formula & symmetry & system & theory & remark & result \\
\hline
NbMoIr6 & P-6m2 & - & LAK & - & density of states within about 0.2 eV of the Fermi energy 0.468 states/eV per atom \\
Bi$_{3}$SbTl$_{4}$ & #139 & - & DFT-LDA & - & density of states within about 0.2 eV of the Fermi energy 0.469 states/eV per atom \\
Y4CuZn & P4/mmm & - & vdW-DF-C09 & - & density of states within about 0.2 eV of the Fermi energy 1.345 states/eV per atom \\
Al$_{3}$Co$_{3}$CuRu & #99 & - & DFT (r2SCAN) & - & density of states within about 0.2 eV of the Fermi energy 0.522 states/eV per atom; spin polarization near the Fermi level -36.12 %; largest local magnetic moment (spin contribution) 1.993 μ_B \\
IrRu$_{3}$ & #221 & - & rMS-RPBEl & - & density of states within about 0.2 eV of the Fermi energy 0.876 states/eV per atom; Fermi velocity averaged over the Fermi surface 6.446 10⁵ m/s \\
HfTa & #221 & -0.75% biaxial strain in the (001) plane & hybrid DFT (HSE06) & - & density of states within about 0.2 eV of the Fermi energy 1.628 states/eV per atom; Fermi velocity averaged over the Fermi surface 4.616 10⁵ m/s; total energy per atom referenced to zero strain -5.331 meV per atom; mean in-plane normal stress in the tension-positive convention 2.248 GPa \\
AgAl$_{3}$Pr & #107 & +1.5% biaxial strain in the (100) plane & PBEsol+SOC & - & density of states within about 0.2 eV of the Fermi energy 1.780 states/eV per atom; largest local magnetic moment (spin contribution) 1.957 μ_B; maximum absolute local orbital moment 1.572 μ_B \\
Au$_{2}$BaP$_{2}$ & #139 & - & WC & - & density of states within about 0.2 eV of the Fermi energy 0.214 states/eV per atom \\
Al$_{3}$Co$_{4}$Si & #123 & at 10 GPa & DFT (PBEsol) & - & density of states within about 0.2 eV of the Fermi energy 0.527 states/eV per atom; spin polarization near the Fermi level 15.77 %; largest local magnetic moment (spin contribution) 0.400 μ_B; E$_{MCA}$ (positive: easy axis, negative: easy plane) 0.000 meV per atom; E$_{MCA}$/V (easy axis positive) 0.002 MJ/m³; local orbital moment on the most magnetic species 0.006 μ_B \\
NiAs-type TiTe & P63/mmc & - & r²SCAN+D3(BJ)-ATM & - & density of states within about 0.2 eV of the Fermi energy 0.709 states/eV per atom; Fermi velocity averaged over the Fermi surface 2.130 10⁵ m/s \\
Fe$_{2}$NiW & #123 & +0.8% biaxial strain in the (001) plane & PBEsol+SOC & - & density of states within about 0.2 eV of the Fermi energy 0.914 states/eV per atom; largest local magnetic moment (spin contribution) 0.986 μ_B; maximum absolute local orbital moment 0.035 μ_B \\
CoHf$_{2}$Ni$_{3}$Si$_{4}$ & #8 & +0.75% shear strain between [001] and [010] & DFT (r2SCAN) & - & density of states within about 0.2 eV of the Fermi energy 0.641 states/eV per atom; total energy per atom referenced to zero strain 0.185 meV per atom; shear component of the stress tensor 0.597 GPa \\
SSnU & #129 & - & rVV10 & - & density of states within about 0.2 eV of the Fermi energy 1.787 states/eV per atom; spin polarization near the Fermi level 86.51 %; largest local magnetic moment (spin contribution) 2.321 μ_B \\
Hf$_{3}$Se$_{2}$Te$_{4}$ & #164 & - & WC & - & density of states within about 0.2 eV of the Fermi energy 0.270 states/eV per atom \\
BMoNb & #63 & - & BEEF-vdW & - & density of states within about 0.2 eV of the Fermi energy 0.417 states/eV per atom \\
IrMo$_{2}$O$_{6}$ & #164 & at 5 GPa & DFT (PBEsol) & not the ground state & density of states within about 0.2 eV of the Fermi energy 0.350 states/eV per atom; spin polarization near the Fermi level -48.40 %; largest local magnetic moment (spin contribution) 1.266 μ_B \\
Mg4Pd3Zn & R-3m & - & WC & - & density of states within about 0.2 eV of the Fermi energy 0.350 states/eV per atom \\
Ge$_{2}$Si$_{2}$TaW & #12 & at 2.5 GPa & AM05 & - & density of states within about 0.2 eV of the Fermi energy 0.234 states/eV per atom \\
Pd$_{3}$Pt$_{2}$Si$_{4}$ & #156 & at 10 GPa & PBEsol+SOC & - & density of states within about 0.2 eV of the Fermi energy 0.357 states/eV per atom \\
Ag$_{3}$La$_{2}$Ni & #25 & - & DFT (PBEsol) & - & density of states within about 0.2 eV of the Fermi energy 0.774 states/eV per atom \\
Cd$_{5}$LaY$_{4}$ & #123 & - & DFT (PBEsol) & - & density of states within about 0.2 eV of the Fermi energy 1.211 states/eV per atom \\
Al$_{6}$MoW$_{2}$ & #21 & - & hybrid DFT (HSE06) & - & density of states within about 0.2 eV of the Fermi energy 0.522 states/eV per atom \\
Fe$_{2}$Si$_{2}$U & #139 & +2.25% biaxial strain in the (001) plane & LDA (VWN) & - & density of states within about 0.2 eV of the Fermi energy 0.894 states/eV per atom; largest local magnetic moment (spin contribution) 0.005 μ_B \\
Mg$_{2}$Y$_{3}$ & #123 & at 6 GPa & revTPSS & - & density of states within about 0.2 eV of the Fermi energy 1.211 states/eV per atom \\
SeSnTe & - & two-dimensional crystal & rev-vdW-DF2 & doubtful: two programs disagree under rev-vdW-DF2 & density of states within about 0.2 eV of the Fermi energy 0.348 states/eV per atom \\
CHf$_{2}$In$_{2}$ & #166 & +3% biaxial strain in the (0001) plane & MS-B86bl & - & density of states within about 0.2 eV of the Fermi energy 0.367 states/eV per atom \\
MnNi$_{4}$Pd$_{2}$Pt & #123 & - & vdW-DF-cx & - & density of states within about 0.2 eV of the Fermi energy 1.509 states/eV per atom; spin polarization near the Fermi level -36.43 %; largest local magnetic moment (spin contribution) 3.450 μ_B \\
AlCoSc$_{2}$ & #123 & - & HISS & - & density of states within about 0.2 eV of the Fermi energy 0.329 states/eV per atom; spin polarization near the Fermi level -0.36 %; largest local magnetic moment (spin contribution) 1.723 μ_B \\
Cd$_{2}$MgSe$_{4}$Sn & #44 & - & rev-vdW-DF2 & - & density of states within about 0.2 eV of the Fermi energy 0.165 states/eV per atom \\
Si5C3 & P-4m2 & on the lattice of Ge5C3 & WC & - & density of states within about 0.2 eV of the Fermi energy 0.256 states/eV per atom \\
CrFe5Pd2 & I4/mmm & on the lattice of CrFe5Cu2 & DFT (r2SCAN) & doubtful & density of states within about 0.2 eV of the Fermi energy 0.717 states/eV per atom; spin polarization near the Fermi level -43.15 %; largest local magnetic moment (spin contribution) 3.091 μ_B; local orbital moment on the most magnetic species 0.054 μ_B \\
BaNiPb2 & Cmcm & -0.5% uniaxial strain along [100] & hybrid DFT (HSE06) & - & density of states within about 0.2 eV of the Fermi energy 0.509 states/eV per atom; total energy per atom referenced to zero strain 0.094 meV per atom; uniaxial stress (+ tensile, − compressive) -0.281 GPa \\